When Nb4Sb3Se4S4 (P-1) is calculated with r2SCAN+rVV10, the crystallographic density Dx is 5.55 g/cm3, the decomposition energy ΔEd (compound minus competing phases) is 50 meV per atom, the cohesive energy is 4.78 eV per atom and the density of states at the Fermi level is 0.55 per eV per atom.
We ran r2SCAN+rVV10 on monoclinic Y₈HfN₈F₂ (C2/m, No. 12) and found that its crystallographic density Dx is 6.51 g/cm3, its decomposition energy ΔEd (compound minus competing phases) is 13 meV per atom, its cohesive energy is 6.65 eV per atom and its density of states at the Fermi level is 0.14 per eV per atom.
We ran DFT (PBEsol) on cubic CaTl₃ intermetallic (Pm3̄m, No. 221) and found that its crystallographic density Dx is 10.02 g/cm3 and its density of states at the Fermi level is 0.51 per eV per atom.
When trigonal Cu₆C₅N (P3m1, No. 156) is calculated with r2SCAN+rVV10, the crystallographic density Dx is 6.76 g/cm3, the cohesive energy is 5.45 eV per atom and the density of states at the Fermi level is 0.241 per eV per atom.